Simulation summary

## the aqueous cleavage of the Si-O bond of SiF3-OSi(OSiH3)3 (a cluster model of SiO2) by F⁻, 3 further explicit waters, etchant at 1 mol/L, a second alternative to the lowest path found, associative path
PBE0-D3(BJ)/SMD//B3LYP-D4 results
remark: this method missed its lab check; rough, as a constrained structure stands in for a saddle
ΔG‡ at 25 °C (maximum rise in G from the reactants or any prior minimum): 47.7 kJ mol⁻¹

## the aqueous cleavage of the Ga-As bond of Ga(OH)2(H2O)-AsH2 (a cluster model of GaAs) by acid hydrolysis with H3O⁺, 3 further explicit waters, etchant at 1 mol/L, hydrolysis
DLPNO-CCSD(T)/CBS//B3LYP-D4 plus ωB97M-V/SMD solvation results
remark: this method missed its lab check; the metal has fewer neighbors than in many solids, so may react far more easily than its film; the metal may hold too few waters; ωB97M-V's barriers on metals are below measured ones
ΔG‡ at 25 °C (maximum rise in G from the reactants or any prior minimum): 78.7 kJ mol⁻¹
common logarithm of the transition-state theory (TST) rate per bond per second in 1 molar etchant at 25 °C: -1.0

## aqueous-phase rupture of the Si–O linkage by H2O, facilitated by H$_3$PO$_4$, in zirconium silicate modeled as the cluster Si(OH)$_3$-OZr(OH)$_3$, 1 M etchant, 3 more waters treated explicitly, associative channel
ωB97M-V/C-PCM//B3LYP-D4 results
remark: this method missed its lab check; the metal has fewer neighbors than in many solids, so may react far more easily than its film; the metal may hold too few waters; forms with a further bridge, which can be much lower, were left out
ΔG‡ at 25 °C (maximum rise in G from the reactants or any prior minimum): 96.6 kJ mol⁻¹
common logarithm of the transition-state theory (TST) rate per bond per second in 1 molar etchant at 25 °C: -4.1

## the aqueous cleavage of the Si-O bond of Si(OH)2-O in the ring Si(OH)2O(Si(OH)2O)3 (a cluster model of SiO2) by acid hydrolysis with H3O⁺, 3 further explicit waters, etchant at 1 mol/L, associative path
ωB97M-V/C-PCM//B3LYP-D4 results
remark: this method missed its lab check; probably too high, as the hydronium must stay beside the bond
ΔG‡ at 25 °C (maximum rise in G from the reactants or any prior minimum): 81.9 kJ mol⁻¹
common logarithm of the transition-state theory (TST) rate per bond per second in 1 molar etchant at 25 °C: -1.6

## the aqueous cleavage of the Ge-H bond of GeH(GeH3)2-H (a cluster model of germanium) by water (helped by ethylenediamine), 3 further explicit waters, etchant at 1 mol/L, an alternative to the lowest path found, direct path with no adduct
ωB97M-V/C-PCM//B3LYP-D4 results
remark: this method missed its lab check; ωB97M-V's barriers for Ge and SiGe are far above those from measured etch rates
ΔG‡ at 25 °C (maximum rise in G from the reactants or any prior minimum): 164.6 kJ mol⁻¹

## the aqueous cleavage of the Si-Si bond of Si(OSiH3)(SiH3)2-SiH3 (a cluster model of silicon under its native oxide) by F⁻, 3 further explicit waters, etchant at 1 mol/L, associative path
r2SCAN-D4/SMD//B3LYP-D4 results
remark: this method missed its lab check
ΔG‡ at 25 °C (maximum rise in G from the reactants or any prior minimum): 84.8 kJ mol⁻¹
common logarithm of the transition-state theory (TST) rate per bond per second in 1 molar etchant at 25 °C: -2.1

## the aqueous cleavage of the Si-O bond of Si(OH)3-OB(OH)3⁻ (a cluster model of borosilicate glass) by HF with H3O⁺, 3 further explicit waters, etchant at 1 mol/L, its parts already together, an alternative to the lowest path found, associative path
r2SCAN-D4/SMD//B3LYP-D4 results
remark: this method missed its lab check
ΔG‡ at 25 °C (maximum rise in G from the reactants or any prior minimum): 52.3 kJ mol⁻¹

## Si–O bond-breaking reaction of the H$_2$F$_3$⁻ anion with the silylated oxide or low-κ film model cluster Si(CH$_3$)$_3$-OSi(OH)$_3$ in water, 1 M etchant, 3 more waters treated explicitly, associative channel, distinct from the lowest-lying path found
LC-ωPBE-D3(BJ)/SMD//B3LYP-D4 results
remark: this method missed its lab check
ΔG‡ at 25 °C (maximum rise in G from the reactants or any prior minimum): 94.2 kJ mol⁻¹

## H$_3$O⁺-mediated Si–N hydrolysis in the SiN_x cluster model Si(NHSiH$_3$)F$_2$-NHSiH$_3$ in aqueous acid, 1 M etchant, 3 more waters treated explicitly, associative channel, distinct from the lowest-lying path found
ωB97M-V/C-PCM//B3LYP-D4 results
remark: this method missed its lab check; ωB97M-V's Si-N barriers are far below those from measured etch rates
ΔG‡ at 25 °C (maximum rise in G from the reactants or any prior minimum): 53.4 kJ mol⁻¹

## water attack on cluster-modeled ZrO$_2$ (ZrF$_3$-OZr(OH)$_3$) with Zr-O bond rupture in aqueous solution, hydrolyzed in pure water, 3 more waters included explicitly
ωB97M-V/SMD//B3LYP-D4 results
remark: this method missed its lab check; the metal has fewer neighbors than in many solids, so may react far more easily than its film; the metal may hold too few waters; ωB97M-V's barriers on metals are below measured ones; forms with a further bridge, which can be much lower, were left out
ΔG‡ at 25 °C (maximum rise in G from the reactants or any prior minimum): 44.5 kJ mol⁻¹
log₁₀(k$_{TST}$/s⁻¹) per bond (pure H₂O, 25 °C): 5.0

## OH⁻-mediated Ga–P bond scission in the GaP model cluster Ga(OH)$_2$(H$_2$O)-PH$_2$ in water, 4 further explicit waters, etchant at 1 mol/L, an alternative to the lowest path found, hydrolysis
ωB97M-V/SMD//B3LYP-D4 results
remark: this method missed its lab check; the metal has fewer neighbors than in many solids, so may react far more easily than its film; the metal may hold too few waters; ωB97M-V's barriers on metals are below measured ones
ΔG‡ at 25 °C (maximum rise in G from the reactants or any prior minimum): 104.5 kJ mol⁻¹

## the aqueous cleavage of the Si-N bond of SiF3-NHSiH3 (a cluster model of silicon nitride) by H3PO4, 3 further explicit waters, etchant at 1 mol/L, an alternative to the lowest path found, associative path
DLPNO-CCSD(T)/CBS//B3LYP-D4 plus ωB97M-V/SMD solvation results
remark: this method missed its lab check; rough, as a constrained structure stands in for a saddle; ωB97M-V's Si-N barriers are far below those from measured etch rates
ΔG‡ at 25 °C (maximum rise in G from the reactants or any prior minimum): 39.4 kJ mol⁻¹

## aqueous cleavage of the Ge-Ge bond of GeH2(GeH3)-GeH3 (a cluster model of germanium) by F⁻ with NH4⁺, 3 additional explicit water molecules, 1 M preassociated etchant, direct pathway without an adduct, not the lowest pathway found
r2SCAN-D4/SMD//B3LYP-D4 results
remark: this method missed its lab check; rough, as a constrained structure stands in for a saddle; ωB97M-V's barriers for Ge and SiGe are far above those from measured etch rates
ΔG‡ at 25 °C (maximum rise in G from the reactants or any prior minimum): 159.4 kJ mol⁻¹

## aqueous oxidation of the Si-Si bond of Si(SiH3)(SnH3)(OH)-SiH3 (a cluster model of SiGeSn) by HO2⁻, with 3 extra water molecules treated explicitly, 1 mol L⁻¹ etchant, oxidation via a multistep mechanism
ωB97M-V/C-PCM//B3LYP-D4 results
remark: this method missed its lab check; a lower path may exist
ΔG‡ at 25 °C (maximum rise in G from the reactants or any prior minimum): 50.4 kJ mol⁻¹
common logarithm of the transition-state theory (TST) rate per bond per second in 1 molar etchant at 25 °C: 4.0

## aqueous-phase B–F bond cleavage in [B(OH)F$_2$-F]⁻ by H2O with assistance from HF, plus 3 explicit H2O, etchant conc. 1 M, proceeding directly with no adduct on a path other than the lowest found
PBE0-D3(BJ)/SMD//B3LYP-D4 results
remark: this method missed its lab check
ΔG‡ at 25 °C (maximum rise in G from the reactants or any prior minimum): 97.6 kJ mol⁻¹

## the aqueous cleavage of the Si-C bond of Si(OH)2F-CH2SiH3 (a cluster model of SiC or SiCO) by HF, 3 further explicit waters, etchant at 1 mol/L, an alternative to the lowest path found, associative path
ωB97M-V/SMD//B3LYP-D4 results
remark: this method missed its lab check
ΔG‡ at 25 °C (maximum rise in G from the reactants or any prior minimum): 153.3 kJ mol⁻¹

## aqueous-phase scission by H$_3$PO$_4$ of the silicon–oxygen bond in Si(OH)$_3$-OPO(OH)$_2$ (a cluster representing phosphorus-doped silica glass), 1 M etchant, 3 more waters treated explicitly, associative channel, distinct from the lowest-lying path found
LC-ωPBE-D3(BJ)/SMD//B3LYP-D4 results
remark: this method missed its lab check
ΔG‡ at 25 °C (maximum rise in G from the reactants or any prior minimum): 37.4 kJ mol⁻¹

## aqueous SiF$_3$-OGe(OH)$_3$ + H$_3$PO$_4$ reaction (Si–O cleavage, SiGe oxide cluster model), 1 M etchant, 3 more waters treated explicitly, associative channel, distinct from the lowest-lying path found
ωB97M-V/SMD//B3LYP-D4 results
remark: this method missed its lab check
ΔG‡ at 25 °C (maximum rise in G from the reactants or any prior minimum): 52.6 kJ mol⁻¹

## Si-Si bond scission by HF(aq) in SiH$_2$(OH)-Si(GeH$_3$)$_3$ (a molecular model of SiGe), 1 M etchant, 3 more waters treated explicitly, associative channel
ωB97M-V/SMD//B3LYP-D4 results
remark: this method missed its lab check
ΔG‡ at 25 °C (maximum rise in G from the reactants or any prior minimum): 61.5 kJ mol⁻¹
common logarithm of the transition-state theory (TST) rate per bond per second in 1 molar etchant at 25 °C: 2.0
dilute-limit log k at 25 °C (k = second-order Eyring rate constant per bond in M⁻¹ s⁻¹): 2.0

## Si-N cleavage reaction in the SiN_x wet etch by aqueous H$_3$PO$_4$ (model cluster Si(NHSiH$_3$)F$_2$-NHSiH$_3$), 1 M etchant, 3 more waters treated explicitly, associative channel
PBE0-D3(BJ)/SMD//B3LYP-D4 results
remark: this method missed its lab check; ωB97M-V's Si-N barriers are far below those from measured etch rates
ΔG‡ at 25 °C (maximum rise in G from the reactants or any prior minimum): 34.3 kJ mol⁻¹
common logarithm of the transition-state theory (TST) rate per bond per second in 1 molar etchant at 25 °C: 6.8

## Si–N bond cleavage in Si(OSiH$_3$)$_3$-NHSiH$_3$ (silicon oxynitride cluster model) via acid hydrolysis with H$_3$O⁺ in water, 1 M etchant, 3 more waters treated explicitly, associative channel
ωB97M-V/SMD//B3LYP-D4 results
remark: this method missed its lab check; ωB97M-V's Si-N barriers are far below those from measured etch rates
ΔG‡ at 25 °C (maximum rise in G from the reactants or any prior minimum): 53.1 kJ mol⁻¹
common logarithm of the transition-state theory (TST) rate per bond per second in 1 molar etchant at 25 °C: 3.5
dilute-limit log k at 25 °C (k = second-order Eyring rate constant per bond in M⁻¹ s⁻¹): 3.5

## aqueous-phase oxidation of SiH$_2$(SiH$_3$)-SiH$_3$ (a model cluster for silicon) by HO$_2$⁻ at the Si-Si bond, with 3 more explicit water molecules and 1 mol dm⁻³ etchant, oxidation in more than one step, not the most favourable route found
ωB97M-V/C-PCM//B3LYP-D4 results
remark: this method missed its lab check
ΔG‡ at 25 °C (maximum rise in G from the reactants or any prior minimum): 54.8 kJ mol⁻¹

## aqueous reaction of HCl with Sn(OH)$_3$-NHSn(OH)$_3$ (a model cluster for the oxidised surface of tin nitride) that breaks the Sn–N bond, via initial addition of the incoming ligand to the metal, 1 M etchant as a preformed complex, 3 added explicit waters
ωB97M-V/SMD//B3LYP-D4 results
remark: this method missed its lab check; the metal has fewer neighbors than in many solids, so may react far more easily than its film; the metal may hold too few waters; ωB97M-V's barriers on metals are below measured ones; forms with a further bridge, which can be much lower, were left out
ΔG‡ at 25 °C (maximum rise in G from the reactants or any prior minimum): 51.8 kJ mol⁻¹
log₁₀(k$_{TST}$/s⁻¹) per bond (25 °C, [preassociated etchant] = 1 M): 3.7

## the aqueous cleavage of the Si-O bond of Si(NHSiH3)(OSiH3)(OH)-OSiH3 (a cluster model of silicon oxynitride) by HF, 3 further explicit waters, etchant at 1 mol/L, associative path
PBE0-D3(BJ)/SMD//B3LYP-D4 results
remark: this method missed its lab check
ΔG‡ at 25 °C (maximum rise in G from the reactants or any prior minimum): 57.3 kJ mol⁻¹
common logarithm of the transition-state theory (TST) rate per bond per second in 1 molar etchant at 25 °C: 2.7

## the aqueous cleavage of the Si-H bond of Si(SiH3)(OH)2-H (a cluster model of silicon) by HF2⁻, 3 further explicit waters, etchant at 1 mol/L, associative path
PBE0-D3(BJ)/SMD//B3LYP-D4 results
remark: this method missed its lab check
ΔG‡ at 25 °C (maximum rise in G from the reactants or any prior minimum): 50.0 kJ mol⁻¹
common logarithm of the transition-state theory (TST) rate per bond per second in 1 molar etchant at 25 °C: 4.0

## Si-N cleavage reaction in the SiN_x wet etch by aqueous NH$_3$ (model cluster Si(NH$_2$)$_3$-N(SiH$_3$)$_2$), 1 M etchant, 3 more waters treated explicitly, associative channel
ωB97M-V/SMD//B3LYP-D4 results
remark: this method missed its lab check; ωB97M-V's Si-N barriers are far below those from measured etch rates
ΔG‡ at 25 °C (maximum rise in G from the reactants or any prior minimum): 117.5 kJ mol⁻¹
common logarithm of the transition-state theory (TST) rate per bond per second in 1 molar etchant at 25 °C: -7.8
dilute-limit log k at 25 °C (k = second-order Eyring rate constant per bond in M⁻¹ s⁻¹): -7.8

## wet-etch step in which liquid water breaks the Si-C bond of Si(OH)$_3$-C(SiH$_3$)$_3$ (cluster model for SiC or SiCO), +3 explicit H2O, pure H2O, direct, no adduct
ωB97M-V/SMD//B3LYP-D4 results
remark: this method missed its lab check
ΔG‡ at 25 °C (maximum rise in G from the reactants or any prior minimum): 126.4 kJ mol⁻¹
log₁₀(k$_{TST}$/s⁻¹) per bond (pure H₂O, 25 °C): -9.4

## aqueous oxidation of the Si-Si bond of Si(OSiH3)(SiH3)2-SiH3 (a cluster model of silicon under its native oxide) by H2O2, with 3 extra water molecules treated explicitly, 1 mol L⁻¹ etchant, oxidation via a multistep mechanism
ωB97M-V/SMD//B3LYP-D4 results
remark: this method missed its lab check
ΔG‡ at 25 °C (maximum rise in G from the reactants or any prior minimum): 109.9 kJ mol⁻¹
common logarithm of the transition-state theory (TST) rate per bond per second in 1 molar etchant at 25 °C: -6.5
dilute-limit log k at 25 °C (k = second-order Eyring rate constant per bond in M⁻¹ s⁻¹): -6.5

## the aqueous oxidation of the Ge-Ge bond of GeH(GeH3)F-GeH3 (a cluster model of germanium) by H2O2, 3 further explicit waters, etchant at 1 mol/L, multistep oxidation
ωB97M-V/C-PCM//B3LYP-D4 results
remark: this method missed its lab check; ωB97M-V's barriers for Ge and SiGe are far above those from measured etch rates
ΔG‡ at 25 °C (maximum rise in G from the reactants or any prior minimum): 135.6 kJ mol⁻¹
common logarithm of the transition-state theory (TST) rate per bond per second in 1 molar etchant at 25 °C: -11.0

## breaking of the Al-O bond in a cluster model of Al$_2$O$_3$, Al(OH)$_2$(H$_2$O)-OAl(OH)$_2$(H$_2$O), on reaction with HBr in the aqueous phase, 1 M pre-complexed etchant, +3 explicit H2O, direct reaction, no adduct formed
ωB97M-V/SMD//B3LYP-D4 results
remark: this method missed its lab check; the metal has fewer neighbors than in many solids, so may react far more easily than its film; the metal may hold too few waters; ωB97M-V's barriers on metals are below measured ones; forms with a further bridge, which can be much lower, were left out
ΔG‡ at 25 °C (maximum rise in G from the reactants or any prior minimum): 49.6 kJ mol⁻¹
log₁₀(k$_{TST}$/s⁻¹) per bond (25 °C, [preassociated etchant] = 1 M): 4.1

## aqueous Si–N cleavage of the Si(OH)$_3$-N(SiH$_3$)$_2$ cluster model of SiN_x with water as the reactant and H$_2$SO$_4$ as the promoter, microsolvated by 3 additional H2O, c(preassociated etchant) = 1 mol/L, competing associative path, not the lowest path found
r2SCAN-D4/SMD//B3LYP-D4 results
remark: this method missed its lab check; ωB97M-V's Si-N barriers are far below those from measured etch rates
ΔG‡ at 25 °C (maximum rise in G from the reactants or any prior minimum): 51.4 kJ mol⁻¹

## aqueous cleavage of the Ge-Si bond of Ge(OSiH3)2(SiH3)-SiH3 (a cluster model of SiGe under its native oxide) by F⁻, 1 M etchant, 3 more waters treated explicitly, associative channel, distinct from the lowest-lying path found
ωB97M-V/SMD//B3LYP-D4 results
remark: this method missed its lab check; rough, as a constrained structure stands in for a saddle; ωB97M-V's barriers for Ge and SiGe are far above those from measured etch rates
ΔG‡ at 25 °C (maximum rise in G from the reactants or any prior minimum): 133.7 kJ mol⁻¹